Ge (germanium) (space group Fd3̄m, no. 227), Pd interstitial at the (111) coherent twin boundary, charge state 0 by PBEsol on rescaled r²SCAN geometries (VASP) (remark: not checked against measurements; the reference site may not be converged) → ΔE_seg, most favourable site in the fault, negative values favouring segregation -0.074 eV
SiC (silicon carbide) (space group F4̄3m, no. 216), substitutional Hf solute on the Si site at a coherent (111) twin boundary, rotational twin, charge state 0 by HSE06 on r²SCAN geometries (remark: not checked against measurements) → ΔE_seg (site adjacent to the fault plane, nearest position, negative = segregation favored) 0.014 eV, minimum segregation energy among sites near the fault, negative if attractive -0.195 eV
GaP (space group F-43m), Si on Ga's site at the coherent twin boundary on (111), a rotation twin, charge +1 by PBEsol on rescaled r²SCAN geometries (VASP) (remark: not checked against measurements; uncertain by about 0.005 eV from the potential step across the fault) → dopant segregation energy at the site closest to the fault plane, taken from the side of the polar fault with the lower dopant energy, negative values meaning segregation is favored 0.010 eV, minimum segregation energy over sites near the planar fault, for the side of the polar fault on which the defect has the lower energy, negative if bound to the fault -0.015 eV
Ru (ruthenium) (space group P6₃/mmc, no. 194), substitutional Ti on the Ru site at the maximum of the generalized stacking fault energy (GSFE) curve for 1/3[1̄21̄0] slip on the (101̄0) plane by RPBE on r²SCAN geometries (remark: not checked against measurements; the reference site may not be converged) → ΔE_seg (site adjacent to the fault plane, nearest position, negative = segregation favored) -0.431 eV
Rh (rhodium) (space group Fm3̄m, no. 225), substitutional As solute on the Rh site at a coherent (111) twin boundary by r2SCAN (remark: not checked against measurements) → ΔE_seg (site adjacent to the fault plane, nearest position, negative = segregation favored) -0.063 eV
Cu (space group Fm-3m), interstitial H at the extrinsic stacking fault on (111) by RPBE on r²SCAN geometries (remark: not checked against measurements) → ΔE_seg, most favourable site in the fault, negative values favouring segregation -0.024 eV